Simulation summary

Formula & Symmetry & Case & Method & Remark & Result \\
\hline
tetragonal (P42/nmc) Hf0.5Zr0.5O2 with uncompensated vacancies on 3.12% of the O sites & - & clamped to the polar phase's (001) plane at 0% biaxial strain, in its own lowest orientation, one quasi-random Hf16Zr16O62 cell & r2SCAN+rVV10 & not checked against measurements & mean optical dielectric constant 5.32 \\
gas-phase dissociative ionization e⁻ + HfMeCl → HfCl + CH3⁺ + 2 e⁻ & - & - & PBE0-D3(BJ)//ωB97X-D3(BJ) & not checked against measurements & thermochemical onset at 0 K 13.11 eV \\
4H-SiC:As (P63mc, 1.56% of Si sites, [As] = 7.6×10²⁰ cm⁻³) & - & uncharged dopants in a regular array, each on a quasi-cubic site next to 4 carbon atoms, r2SCAN lattice as before doping, 3m symmetry at the dopant, SOC ignored & LAK on r2SCAN geometries & the same calculation in HSE06 missed its lab check; another form is close in energy, and other methods may prefer it & m*_opt ∥ c (undoped host, rigid bands, same n) 0.566 m_0; optical effective mass perpendicular to the c axis (undoped host, rigid bands, same electron concentration) 0.388 m_0 \\
dissociation of SiH2Cl* into SiH2* and Cl* on the Si-terminated TiSi(210) surface (lattice parameters b < c < a) & - & - & rev-vdW-DF2 & this method missed its lab check & intrinsic activation energy of the surface step, from the adsorbed reactant 0.06 eV \\
h-BN & P63/mmc & Gd on B's site, in the growth that favours it most, with chemical potentials relative to the elements of -2.83 eV for Gd and -1.77 eV for B & r2SCAN+rVV10 with HSE06 band edges & not converged with the cell's size; an unsure finite-size correction; the guest's 4f shell is frozen; not checked against measurements & formation energy at the VBM for charge state +2 3.89 eV \\
reaction Ru(dmpd)2* + O* → Ru(dmpd)* + CH3C(CH2)CHC(CH3)CH2O* on Ru(0001) & - & dmpd: 2,4-dimethylpentadienyl & harmonic transition-state theory on optB88-vdW//rev-vdW-DF2 & the same calculation in rev-vdW-DF2 missed its lab check on barriers; only an estimate, as no saddle converged & lg(kf/s⁻¹) at 200 °C, site-normalised, unit coverages 4.0; lg(kf/s⁻¹) at 300 °C, site-normalised, unit coverages 5.8; lg(kf/s⁻¹) at 400 °C, site-normalised, unit coverages 7.1; log10(k_rev/s⁻¹) at 300 °C, per site at unit coverages -11.5 \\
non-crystalline InGaZnO4 & - & O atom (bonded to 1 In and 3 Ga; 2.49 Å from the defect) at interstitial H (charge +1; as a hydroxyl; nearest metals Ga at 2.5 Å, Zn at 2.5 Å, Zn at 2.7 Å, Ga at 2.7 Å and Ga at 2.8 Å) & r2SCAN & not checked against measurements; a learned potential made the glass; includes a lasting rearrangement of the glass; without the cell's charged background, about 0.2 eV higher per unit of positive charge; with the core hole its sign may differ & initial-state O 1s core-level binding energy shift relative to the O average in the defect-free film 0.23 eV; O 1s binding energy shift without final-state effects, relative to the same atom in the absence of the defect 0.49 eV \\
bare TiN(100) & - & reaction Ru(EtCp)(dmpd) → Ru(dmpd)* + EtCp* (Ru(EtCp)(dmpd) = (2,4-dimethylpentadienyl)(ethylcyclopentadienyl)ruthenium) at a full inhibitor layer of pyridine (bound by pyridine → C5H4N* + ½ H2; 4.5 per nm²), 1.78 nm² cell, gas at 10 Pa & transition-state theory on optB88-vdW//r2SCAN+rVV10 & not checked against measurements; from a constrained structure, not a true saddle; the final products' energy is unknown; with estimated vibrations & lg(r_net / s⁻¹) per site, competing pathways excluded, T = 150 °C -84.6; lg(r_net / s⁻¹) per site, competing pathways excluded, T = 250 °C -68.6; lg(r_net / s⁻¹) per site, competing pathways excluded, T = 350 °C -57.8 \\
the gas-phase dissociative ionization e⁻ + ZnF(NH2) → ZnF + NH2⁺ + 2 e⁻ & - & - & ωB97M-V//ωB97X-D3(BJ) & not checked against measurements & thermochemical onset at 0 K 14.63 eV \\
hydrogen interstitial defect in amorphous In-Ga-Zn oxide of metal composition In:Ga:Zn = 2:1:2 & - & +1 charge state, OH with O bonded to Ga (1.88 Å) and Zn×2 (2.03/2.14 Å), d(H···O) = 1.52 Å to the next O & r2SCAN & a learned potential made the glass; this method's wavenumbers just missed their lab check & harmonic wavenumber of the O–H stretching mode 2633 cm^-1; d_O-H 1.020 Å; Bader charge on H 0.63 e \\
anatase-phase TiO2 in which 1 Be and 2 Ta replace Ti atoms in a cell of 8 formula units & - & lowest in energy of the arrangements tried, cell shape and volume relaxed, space group P1 & r2SCAN+rVV10 & not checked against measurements & mean Ta–X distance (X = bonded atom) 1.966 Å; minimum bond length around Ta 1.860 Å; effective co-ordination number of tantalum 5.8; maximum deviation of tantalum from its ideal crystallographic position 0.12 Å; mean Ti–X distance (X = bonded atom) 1.946 Å; minimum bond length around Ti 1.839 Å \\
(Sc, W)-codoped t-Hf0.5Zr0.5O2 (P42/nmc) with dopants on 6.25% and 3.12% of cation sites, respectively & - & fully relaxed, single Zr15Hf14Sc2WO64 SQS & HSE06 & not checked against measurements & shortest lattice parameter of the pseudocubic cell 5.066 Å; length of the middle pseudocubic axis 5.067 Å; pseudocubic long-axis length 5.194 Å \\